Computed values

HfZrO4 (hafnium zirconate) (Pc, No. 7), pair made of a vacancy on the O sublattice and Sc replacing Hf, on the O sublattice with 2 Hf and 1 Zr neighbours, average bond length 2.11 Å, total magnetization 0 μB for q = +1 and 1 μB for q = 0
functional: HSE06
remark: the host also self-traps holes; such barriers missed their lab check, and real ones can be far lower
classical capture barrier from the configuration-coordinate curves (hole capture at charge 0): 2.21 eV
Marcus capture barrier (hole capture at charge 0): 2.01 eV

β-gallium sesquioxide (C2/m, No. 12), pair made of a vacancy on the Ga sublattice and F replacing O, Ga site: 4-fold O coordination, mean distance 1.84 Å, O site: 3-fold Ga coordination, mean distance 1.91 Å, net moment 3 μB (q = +1) and 2 μB (q = 0), metastable geometry for q = +1
functional: HSE06
remark: the carrier changes its orbital on the way; the host also self-traps holes; from an extrapolated curve; such barriers missed their lab check, and real ones can be far lower
classical capture barrier from the configuration-coordinate curves (hole capture at charge 0): 0.07 eV
Marcus capture barrier (hole capture at charge 0): 0.08 eV

c-elemental silicon, pair made of a Pt substitutional and a Ge substitutional, total magnetization (μB): 0 for q = 0, 1 for q = -1
functional: HISS
remark: the spin is unsure; the pair isn't bound at some charges; the carrier changes its orbital on the way; from an extrapolated curve; such barriers missed their lab check, and real ones can be far lower
classical capture barrier from the configuration-coordinate curves (electron capture at charge 0): 0.07 eV

α-Al2O3 (R-3c), Tc on Al's site, net spin 2 μB at charge 0 and 1 μB at charge -1
functional: HISS
remark: such barriers missed their lab check, and real ones can be far lower
classical capture barrier from the configuration-coordinate curves (electron capture at charge 0): 1.14 eV
Marcus capture barrier (electron capture at charge 0): 1.10 eV

cubic diindium trioxide, pair made of a vacancy on the In sublattice and Mg replacing In, 6-fold O-coordinated In site (mean distance 2.18 Å) and 6-fold O-coordinated In site (mean distance 2.19 Å), total magnetic moment 4 μB for q = +2 and 3 μB for q = +1
functional: HSE06
remark: the same atoms are lower as another defect; from an extrapolated curve; such barriers missed their lab check, and real ones can be far lower
classical capture barrier from the configuration-coordinate curves (electron capture at charge +2): 0.27 eV
Marcus capture barrier (electron capture at charge +2): 0.37 eV

wurtzite GaN (P63mc), Zn on Ga's site next to a vacancy of Ga, net spin 3 μB at charge -1 and 2 μB at charge -2
functional: HSE06
remark: the spin is unsure; the pair isn't bound at some charges; the carrier moves to other atoms on the way, and a lower barrier may exist; such barriers missed their lab check, and real ones can be far lower
classical capture barrier from the configuration-coordinate curves (hole capture at charge -2): 1.73 eV
Marcus capture barrier (hole capture at charge -2): 0.66 eV

zinc-blende GaAs (F-43m), Te on As's site next to a vacancy of Ga, net spin 1 μB at charge -1 and 0 μB at charge -2
functional: r2SCAN
remark: depends on the cell's size; from an extrapolated curve; such barriers missed their lab check, and real ones can be far lower
classical capture barrier from the configuration-coordinate curves (hole capture at charge -2): 0.37 eV

argutite (germanium(IV) oxide), Mo replacing Ge, total magnetization (μB): 1 for q = +1, 2 for q = 0
functional: HSE06
remark: such barriers missed their lab check, and real ones can be far lower
classical capture barrier from the configuration-coordinate curves (electron capture at charge +1): 0.06 eV
Marcus capture barrier (electron capture at charge +1): 0.06 eV
classical capture barrier from the configuration-coordinate curves (hole capture at charge 0): 0.79 eV
Marcus capture barrier (hole capture at charge 0): 0.76 eV